## amorphous In-Ga-Zn oxide (In:Ga:Zn = 4:2:3), In atom (bonded to 5 O; to 6 O without the defect; 2.40 Å from the defect) at an O vacancy (charge 0; the missing O was bonded to 2 In and 2 Ga; nearest metals Ga at 1.5 Å, Ga at 1.9 Å, In at 2.4 Å, In at 2.5 Å and Zn at 3.5 Å)
r2SCAN meta-GGA results
remark: such values missed their lab check, which had only other elements; a learned potential made the glass; it may ionize in a larger cell
indium-115 quadrupolar coupling C_Q: -143 MHz
EFG asymmetry parameter η: 0.80